According to HSE06 on r2SCAN+rVV10 geometries, Mg-substituted ZnO in the layered hexagonal phase, kept flat, with Mg at 16.7% cation-site occupancy (epitaxially strained to the (0001) plane of the wurtzite phase at +3% biaxial strain, single Zn$_{40}$Mg$_{8}$O$_{48}$ SQS) (remark: this method missed its lab check) has a calculated band gap E$_{g}$ (counting any defect levels) of 3.27 eV.
At the PBEsol level, sulfur on the aluminum site in θ-copper dialuminide (remark: not checked against measurements) shows a relaxation volume of 0.0 Å^3, a slope of the defect formation energy versus biaxial strain in the (001) plane (tensile positive) of 57 meV/% and a ∂E$_{form}$/∂ε for [100] uniaxial loading with free lateral relaxation, tensile strain positive of 19 meV/%.
According to LAK + Boltzmann transport with a constant mean free path, β-YAl3 in R-3m (r2SCAN structure) (remark: not checked against measurements) has a Δρ$_{⊥}$/ρ$_{0}$ (orbital, averaged over three axes, Bλ = 100 T·nm) of 2.8 %, a Δρ$_{⊥}$/ρ$_{0}$ (orbital, averaged over three axes, Bλ = 1000 T·nm) of 66 %, a longitudinal Lorentz-force magnetoresistance Δρ/ρ$_{0}$ (three-axis mean, B × mean free path = 100 T nm) of 1.5 % and a longitudinal Lorentz-force magnetoresistance Δρ/ρ$_{0}$ (three-axis mean, B × mean free path = 1000 T nm) of 34 %.
At the r2SCAN+rVV10 level, one V atom on free-standing monolayer h-BN with a four-atom hole (one N and its three neighbours) whose 6 rim atoms each carry one H (remark: not checked against measurements) shows a penetration barrier through the sheet from the landing site of 0.92 eV.